Q: What does BEEF-vdW give for Sb substituting for Te in ScTlTe2 in R-3m (1 in 14) (remark: doubtful: it includes the strain energy of another functional's geometry)?
A: The substitution energy E_sub is 1.45 eV.

Q: What does vdW-DF2 give for A15 Nb₃Ir?
A: The D(E) averaged from about 0.4 eV below to about 0.4 eV above E_F is 0.899 states/eV per atom.

Q: What does r2SCAN+SOC give for a CsAuClF₂(010) slab in C2/m, #12 (9.8 Å thick)?
A: The electron affinity (EA) is 4.97 eV.

Task: estimate the r2SCAN result for Ni₂Ge₃O₈ in C2/m, #12.
Answer: max. atomic spin moment m_s 1.676 μ_B

Task: estimate the rMS-RPBEl result for Cd substituting for Al in CaCu₂AlS₄ in I4̄2m, #121 (1 out of 4) (remark: doubtful: it includes the strain energy of another functional's geometry).
Answer: substitution energy E_sub 2.55 eV

Q: What does MACE-MPA-0 (machine-learned potential) give for a TiIrGe(112̄0) slab in P6̄m2, #187 (10.6 Å thick)?
A: The surface formation energy is 1.91 J m-2.

Task: estimate the mBEEF result for a Rb₂VCl₄Br₂(101) slab in I4/mmm, #139 (11.5 Å thick).
Answer: ionization energy 6.45 eV

Task: estimate the HSE06 result for a BaZn₂Bi₂(101̄1) slab in P3̄m1, #164 (7.2 Å thick).
Answer: theoretical energy band gap 0.59 eV

Q: What does HSE06 give for a neutral Ge vacancy defect in Lu₅Ge₃O in P6₃/mcm, #193 (36-atom supercell, referenced to the pure elements) (remark: doubtful: it includes the strain energy of another functional's geometry)?
A: The defect formation energy is 3.79 eV.

Task: estimate the Stillinger-Weber (force field) result for Hg₂Zn₃SeS₃Te in Pm, #6.
Answer: v_t (polycrystal) 2.180 km/s and elastic-constant Debye temperature T_D 251.6 K

Q: What does vdW-DF-C09 give for a TaMo₁₀(100) slab in C2/m, #12 (11.2 Å thick)?
A: The D(E) averaged from about 0.2 eV below to about 0.2 eV above E_F is 0.785 states/eV per atom.

Q: What does PET-OMAD-S (machine-learned potential) give for a Ca₄Sn₂N(001) slab in I4₁/amd, #141 (14.3 Å thick)?
A: The surface formation energy is 0.63 J m-2.